Simulation summary

Calculations on cubic Ba2CrNbS6 (space group Fm-3m, #225) with PBEsol (remark: not the ground state) yield an incompressibility of 80 GPa.